{"formula": "Hf2SnSiO8", "sg": "I-4m2", "xc": "MACE-MPA-0 (machine-learned potential)", "volume per atom [Å³ per atom]": 12.3}
{"formula": "RuTiGe", "case": "film, in (001) orientation,, about 12 Å thick, orientation given in the ordered crystal's axes, with tungsten in place of the outermost titanium", "xc": "DFT (PBEsol)", "DOS near EF (about ±0.2 eV) [states/eV per atom]": 0.816}
{"formula": "GaTlZnO4", "sg": "R3m, no. 160", "xc": "DFT (PBEsol)", "a-axis lattice constant [Å]": 3.385, "unit-cell edge length c [Å]": 25.98}
{"formula": "B1 lithium bromide(001) slab", "case": "film thickness 8.1 Å", "xc": "revPBE+D3(BJ)", "ionization energy [eV]": 6.73}
{"formula": "2H-molybdenum diselenide", "xc": "DFT (r2SCAN)", "calculated widest gap in the density of states around EF [eV]": 0.993, "calculated energy of the lowest unoccupied state relative to the highest occupied state [eV]": 0.993, "observed": "band gap 1.1 eV (2H, bulk, indirect)"}
{"formula": "ZrWSi2(010) slab", "sg": "Pmc2_1, no. 26", "case": "film thickness 10.0 Å", "xc": "PET-OMAD-S (machine-learned potential)", "specific surface energy [J/m^2]": 2.20}
{"formula": "rock-salt aluminum arsenide(001) slab", "sg": "Fm-3m, no. 225", "case": "film thickness 15.8 Å", "xc": "DFT (PBEsol)", "average distance from each atom to its closest neighbor [Å]": 2.576, "z_max − z_min of the slab's atomic positions [Å]": 13.45, "shortest interatomic distance [Å]": 2.559}
{"formula": "TiNiGe", "sg": "Pnma", "case": "(001) surface, 10.6 Å film", "xc": "DFT (PBEsol)", "specific surface energy [J/m^2]": 2.63}
{"formula": "Li4PCl(11-20) slab", "sg": "R-3m, no. 166", "case": "film thickness 6.3 Å", "xc": "DFT (PBEsol)", "specific surface energy [J/m^2]": 0.45}
{"formula": "Mo2SeTe3", "sg": "Pmm2, no. 25", "xc": "rev-vdW-DF2", "effective mass of electrons [m0]": 0.57}
{"formula": "Si4Ge3Sn", "sg": "Cm, no. 8", "xc": "DFT (PBE)", "volume per atom [Å³ per atom]": 23.3}
{"formula": "PtHfSSe3", "sg": "Cm, no. 8", "case": "nanosheet, layer count 4", "xc": "DFT (r2SCAN)", "remark": "doubtful", "CBM depth below vacuum [eV]": 4.89}
{"formula": "beta-silicon nitride", "case": "neutral V_N (site 1 of 2), supercell of 28 atoms, under nitrogen-rich conditions", "xc": "vdW-DF", "remark": "doubtful: it includes the strain energy of another functional's geometry", "defect formation enthalpy ΔHf [eV]": 5.79}
{"formula": "WMoGe2Si2", "sg": "P4mm", "case": "(110) surface, 9.3 Å film", "xc": "DFT (PBE)", "remark": "doubtful", "DOS near EF (about ±0.2 eV) [states/eV per atom]": 0.561}
{"formula": "SiGe", "sg": "Pmc2_1, no. 26", "case": "neutral V_Si (next to 2 Ge and 2 Si), 24 atoms/cell", "xc": "DFT (PBE)", "average outward displacement of the defect's nearest neighbors [Å]": -0.501, "largest host-atom relaxation distance [Å]": 1.800}
{"formula": "PtPdCo6Si8", "sg": "R3, no. 146", "xc": "DFT (PBE)", "remark": "doubtful: it includes the strain energy of another functional's geometry", "heat of formation [eV per atom]": -0.47}
{"formula": "CuHf(110) slab", "sg": "Pm-3m, no. 221", "case": "film thickness 6.8 Å", "xc": "PET-MAD-S 1.6 (machine-learned potential)", "specific surface energy [J/m^2]": 1.91}
{"formula": "monoclinic hafnia", "sg": "P2_1/c, no. 14", "xc": "DFT (PBE)", "calculated band-gap energy [eV]": 4.04, "observed": "band gap 5.7 eV (monoclinic)"}
{"formula": "Al2PSb", "sg": "P-4m2, no. 115", "case": "Sn_Sb, 1 out of 8", "xc": "hybrid DFT (HSE06)", "remark": "doubtful", "net spin magnetic moment per cell [μB]": 0.000, "highest spin moment of any atom [μB]": 0.000}
{"formula": "ZnHg2Te3", "case": "film, in (010) orientation,, ~13 Å thick ({110} of the parent cubic lattice), outermost Te replaced by S", "xc": "HSE06@PBE", "calculated band-gap energy [eV]": 0.92}
{"formula": "C1b MnNiSb", "xc": "DFT-LDA", "net spin moment [μ_B/atom]": 1.33, "observed": "saturation moment per atom 1.3 μB (C1b)"}
{"formula": "HfZrO3Te", "case": "neutral O vacancy (site 3 of 3) in a sheet, 24-atom cell", "xc": "WC", "remark": "doubtful", "CBM depth below vacuum [eV]": 4.16}
{"formula": "gallium nitride", "case": "film, in (10-10) orientation,, ca. 8 Å thick, outermost gallium exchanged for indium", "xc": "HSE06@PBE", "CBM depth below vacuum [eV]": 4.27}
{"formula": "CdPbSTe", "sg": "R3m", "case": "(11-20) surface, 8.4 Å film", "xc": "DFT-LDA", "remark": "doubtful: it includes the strain energy of another functional's geometry", "specific surface energy [J/m^2]": 0.38}